## the reaction SiIOH* → SiOH* + I* on Si-terminated Mo5Si3(110)
rev-vdW-DF2 results
transition-state Si–I bond length for the bond being broken: 2.82 Å
modulus of the imaginary harmonic frequency of the transition structure on a rigid slab: 64 1/cm
transition-state net Bader charge of the adsorbate: -0.25 e
ZPE correction to Ea,fwd: -0.02 eV